Computed values

Q: What does DFT-LDA give for the (001) surface of VCr2 (space group I4/mmm) (8.6 Å film)?
A: The work function is 3.98 eV.

Q: What does HSE give for the (11-20) surface plane of Ca4Ag2ZnGa (space group R-3m, no. 166) (5.1 Å thick)?
A: The work function is 2.86 eV.

Q: What does HISS give for the (001) surface plane of Y2Te3 (space group Fddd, no. 70) (12.9 Å thick)?
A: The theoretical smallest direct gap is 2.104 eV.

Task: estimate the r²SCAN result for a neutral In antisite on the Ti site (In(Ti)) in Ti6PtIn (space group Pm-3, no. 200) (32-atom supercell).
Answer: density of states within about 0.4 eV of the Fermi level 1.075 states/eV per atom

Q: What does GGA-PBEsol give for a neutral Rh vacancy in V6RhGa (space group Pm-3) (32-atom cell, from the pure elements)?
A: The formation energy is 4.62 eV.

Q: What does GGA-PBEsol give for a neutral vacant Se site (Va(Se)) (site 3 of 3) in ordered PbS0.625Se0.375 (space group Pm, no. 6) (32 atoms per supercell, pure elements as reference)?
A: The formation energy is 2.12 eV.

Task: estimate the optB88-vdW result for Cu at the Hg position (Cu(Hg)) in CdHgOSe (space group Pca2_1, no. 29) (1 of 8 replaced) (remark: doubtful: the run may have ended in a false, metastable or unconverged electronic or spin state).
Answer: net spin moment of the cell 0.000 μB and largest spin moment on one atom 0.000 μB

Task: estimate the MS-PBEl result for TiW3N4 (space group Imm2, no. 44).
Answer: density of states within about 0.4 eV of the Fermi level 0.380 states/eV per atom

Q: What does LDA (VWN)+U give for MnPtSe4 (space group P2/m, no. 10)?
A: The magnetic moment is 0.54 μB/atom.

Q: What does MACE-MPA-0 (machine-learned potential) give for a neutral vacant Sr site (Va(Sr)) in SrAg2Si2 (space group I4/mmm, no. 139) (25 atoms per supercell, pure elements as reference)?
A: The formation energy is 3.34 eV.

Task: estimate the DFT-LDA result for neutral B in an interstitial position (B(i)) in SrAuZn3 (space group I4mm, no. 107) (25 atoms per supercell, pure elements as reference) (remark: doubtful: it includes the strain energy of another functional's geometry).
Answer: formation energy 1.46 eV

Task: estimate the PBEsol+DMFT result for the (110) surface plane of MnPt2Al (space group P4/mmm, no. 123) (8.0 Å thick) (remark: not the ground state).
Answer: largest lasting moment of a d shell in the paramagnet 4.166 μB and largest instantaneous moment of a d shell 4.232 μB